Calculated properties

Formula & Space group & Method & Remark & Heat of formation [eV per atom] \\
\hline
orthorhombic Cu2NiAl & No. 25 & PBEsol & - & -0.26 \\
TaZr3Ga2 & Fmm2 & r2SCAN & - & -0.47 \\
tetragonal Cu2MoTiGe4 & No. 99 & r2SCAN-L & doubtful: it includes the strain energy of another functional's geometry & -0.13 \\
monoclinic Na2H2Cl3F & No. 6 & r2SCAN+D3(BJ)-ATM & - & -1.62 \\
MgScIrCu & F-43m & r2SCAN & - & -0.54 \\
orthorhombic SnAl2Co2Si & No. 74 & r2SCAN & - & -0.23 \\
LiCuSe & P-6m2 & vdW-DF & - & -0.57 \\
tetragonal Sn2Ca2SbP & No. 99 & mBEEF & - & -0.67 \\
orthorhombic V2Zr2CN3 & No. 65 & optPBE-vdW & - & -1.25 \\
trigonal RuTi2NbN4 & No. 156 & HSE06 & doubtful: it includes the strain energy of another functional's geometry & -0.96 \\
HfScInAl & I4/mmm & PET-OMat-S (machine-learned potential) & - & -0.31 \\
Ti6Ga2BC & C2/m & r2SCAN+SOC & doubtful: it includes the strain energy of another functional's geometry & -0.65 \\
hexagonal CuLa3GeSe7 & No. 173 & HSE06 & - & -1.62 \\
triclinic AlNaP2Se4S2 & No. 1 & rVV10 & - & -0.55 \\
Sc2SeP & R-3m & PBEsol & - & -1.71 \\
trigonal Zn3PbS3Te & No. 156 & HSE06 & - & -0.65 \\
rhombohedral Ag2TeCl6 & No. 148 & r2SCAN & doubtful: it includes the strain energy of another functional's geometry & -0.67 \\
orthorhombic Al4Pd2Zn & No. 65 & r2SCAN+SOC & - & -0.50 \\
tetragonal CuYOTe & No. 129 & LAK & doubtful: it includes the strain energy of another functional's geometry & -2.00 \\
tetragonal Pb3CGe2 & No. 119 & LDA & - & 0.81 \\
tetragonal Ta4Hf4Se3S & No. 107 & rVV10 & - & -0.76 \\
Lu3GaSiGe3O14 & C2/m & WC & doubtful: it includes the strain energy of another functional's geometry & -2.56 \\
Rb2LiSb & F-43m & HSE06 & - & -0.37 \\
orthorhombic Hg4S3Se & No. 31 & PET-OMat-S (machine-learned potential) & - & -0.14 \\
orthorhombic PtCoMoTa & No. 47 & r2SCAN & - & -0.26 \\
hexagonal Sn3Pt2Sc3 & No. 189 & GAM & - & -0.72 \\
ZrTiZn & P4/mmm & r2SCAN-L & - & -0.15 \\
tetragonal Mo5GeSi4 & No. 123 & PET-MAD-S 1.6 (machine-learned potential) & - & -0.08 \\
Sr3GeO & Imma & HSE06 & - & -1.47 \\
hexagonal Co6MoTa & No. 187 & PBEsol & - & -0.19 \\
tetragonal AgZr2Sc2 & No. 139 & r2SCAN & - & -0.10 \\
trigonal PtSn2S3Te3 & No. 156 & optB86b-vdW & - & -0.30 \\